a-HfO2 with a surface OH coverage of 6.7 per nm², reaction O-H* + MoCl5 → O-MoCl4* + HCl at a full inhibitor layer of acetic acid (bound by AcOH + OH* → C2H3O2* + H2O; 6.7 per nm²), less one molecule per cell,, cell footprint 1.19 nm², gas pressure set to 10 Pa | transition-state theory on rev-vdW-DF2//r²SCAN+rVV10 (remark: not checked against measurements; a surface atom is drawn up, over an unknown barrier; from a constrained structure, not a true saddle; one patch of a glass that a learned potential made; other bonds change too; with estimated vibrations) | base-10 logarithm of the reverse rate coefficient in s⁻¹ at 400 °C: -10.0
clean TiN(100), reaction Ru(tmm)(CO)3 → Ru(tmm)(CO)2* + CO* (Ru(tmm)(CO)3 = tricarbonyl(trimethylenemethane)ruthenium) at a full inhibitor layer of 1-hexyne (bound by BuCCH → C6H9* + ½ H2; 5.6 per nm²), cell footprint 1.78 nm², gas pressure set to 10 Pa | transition-state theory on rev-vdW-DF2//r²SCAN+rVV10 (remark: not checked against measurements; a higher saddle may lie on the way; a spectator ligand has slipped on or left its metal; an unconfirmed saddle; the inhibitors move aside, over an unknown barrier; with estimated vibrations) | base-10 logarithm of the reverse rate coefficient in s⁻¹ at 250 °C: 2.5
amorphous Si3N4 with 4.3 NH2 and 4.3 NH per 100 Å² of surface, reaction N-H* + PCl3 → N-PCl2* + HCl, cell footprint 1.16 nm², gas pressure set to 10 Pa | transition-state theory on r²SCAN+rVV10 (remark: this method missed its lab check on sticking probabilities; its edge-sharing tetrahedra may be unusually reactive; one patch of a glass that a learned potential made; the adsorbed by-product has given its proton to another atom; the slab has a lower form) | base-10 logarithm of the reverse rate coefficient in s⁻¹ at 250 °C: -1.7
bare Mo(110) surface, reaction Mo(MeCp)(CO)2(NO) → O* + C8H7MoNO2* (Mo(MeCp)(CO)2(NO) = dicarbonyl(methylcyclopentadienyl)(nitrosyl)molybdenum), cell footprint 1.12 nm², gas pressure set to 10 Pa | transition-state theory on r²SCAN+rVV10 (remark: this method missed its lab check on sticking probabilities) | base-10 logarithm of the reverse rate coefficient in s⁻¹ at 250 °C: -24.5 | base-10 logarithm of the reactive sticking coefficient, 250 °C: 0.0
bare Ru(0001) surface, reaction RuCp2 → C10H9Ru* + H* (by C-H scission; RuCp2 = bis(cyclopentadienyl)ruthenium) at a full inhibitor layer of ethanol (bound by EtOH → C2H5O* + ½ H2; 5.7 per nm²), cell footprint 1.57 nm², gas pressure set to 10 Pa | transition-state theory on optB88-vdW//r²SCAN+rVV10 (remark: not checked against measurements; an unconfirmed saddle; the inhibitors move aside, over an unknown barrier; with estimated vibrations) | base-10 logarithm of the reverse rate coefficient in s⁻¹ at 250 °C: 7.9 | base-10 logarithm of the reactive sticking coefficient, 250 °C: -11.2
a-Al2O3 with a surface OH coverage of 7.2 per nm², reaction C6H4N3* + H* → benzotriazole at a full inhibitor layer of benzotriazole (bound by benzotriazole + OH* → C6H4N3* + H2O; 3.6 per nm²), 1.11 nm² surface unit cell | transition-state theory on HSE06-D3(BJ)//r²SCAN+rVV10 (remark: r2SCAN+rVV10 missed its lab check on layers' densities and losses; one patch of a glass that a learned potential made; other bonds change too; the slab has a lower form) | base-10 logarithm of the reverse rate coefficient in s⁻¹ at 250 °C: 11.8 | E_A (Arrhenius) for volatile product desorption at 250 °C: 1.56 eV | lg(k_des/s⁻¹) for gaseous product desorption, T = 250 °C: 2.7
bare Cu(111), reaction [C4H9O3P]H* + Hf(OtBu)4 → [C4H9O3P]Hf(OtBu)3* + tBuOH (Hf(OtBu)4 = tetrakis(tert-butoxo)hafnium) at a full inhibitor layer of butylphosphonic acid (bound by BuPO3H2 → PC4H10O3* + ½ H2; 5.4 per nm²), less one molecule per cell,, 1.48 nm² cell, gas at 10 Pa | transition-state theory on optB88-vdW//r²SCAN+rVV10 (remark: not checked against measurements; a chelated product may be lower; a higher saddle may lie on the way; a product has no bond to the surface, and might desorb; an unconfirmed saddle; the reference layer relaxed to a lower form; with estimated vibrations) | base-10 logarithm of the reverse rate coefficient in s⁻¹ at 250 °C: -0.3
bare W(110) surface, reaction Ta(NMe2)5 → Ta(NMe2)4* + NMe2* (Ta(NMe2)5 = pentakis(dimethylamido)tantalum) at a full inhibitor layer of acetylacetone (enol) (bound by Hacac → C5H7O2* + ½ H2; 2.7 per nm²), less one molecule per cell,, cell footprint 1.48 nm², gas pressure set to 10 Pa | transition-state theory on optB88-vdW//r²SCAN+rVV10 (remark: not checked against measurements; a product has no bond to the surface, and might desorb; with estimated vibrations) | base-10 logarithm of the reverse rate coefficient in s⁻¹ at 250 °C: -0.5
a-Ta2O5 with a surface OH coverage of 4.7 per nm², reaction O-H* + HfCpCl3 → O-Hf(C5H5)Cl2* + HCl (HfCpCl3 = trichloro(cyclopentadienyl)hafnium), cell footprint 1.27 nm², gas pressure set to 10 Pa | transition-state theory on rev-vdW-DF2//r²SCAN+rVV10 (remark: this method missed its lab check on sticking probabilities; one patch of a glass that a learned potential made; other bonds change too; the slab has a lower form; with estimated vibrations) | base-10 logarithm of the reverse rate coefficient in s⁻¹ at 250 °C: 10.1 | base-10 logarithm of the reactive sticking coefficient, 250 °C: 0.0
hydroxylated monoclinic ZrO2(-111), with 4.5 bridging OH per nm², reaction HfCpCl3 → Hf(C5H5)Cl2* + Cl* (HfCpCl3 = trichloro(cyclopentadienyl)hafnium), 1.33 nm² cell, gas at 10 Pa | transition-state theory on HSE06-D3(BJ)//r²SCAN+rVV10 (remark: r2SCAN+rVV10 missed its lab check on sticking probabilities) | base-10 logarithm of the reverse rate coefficient in s⁻¹ at 250 °C: 2.8
bare C54-TiSi2(001), reaction Mo(cht)(CO)3 → Mo(cht)(CO)2* + CO* (Mo(cht)(CO)3 = tricarbonyl(cycloheptatriene)molybdenum), 1.57 nm² cell, gas at 10 Pa | transition-state theory on optB88-vdW//r²SCAN+rVV10 (remark: r2SCAN+rVV10 missed its lab check on sticking probabilities; a lower, reacted state exists; a structure isn't fully relaxed; its electronic state is in doubt; other bonds change too; the slab has a lower form) | base-10 logarithm of the reverse rate coefficient in s⁻¹ at 250 °C: 9.6
bare Co(0001) surface, reaction MoCp2H2 → MoH(C5H5)2* + H* (MoCp2H2 = bis(cyclopentadienyl)dihydridomolybdenum), cell footprint 0.84 nm², gas pressure set to 10 Pa | transition-state theory on rev-vdW-DF2//r²SCAN+rVV10 (remark: this method missed its lab check on sticking probabilities) | base-10 logarithm of the reverse rate coefficient in s⁻¹ at 250 °C: 9.6 | base-10 logarithm of the reactive sticking coefficient, 250 °C: 0.0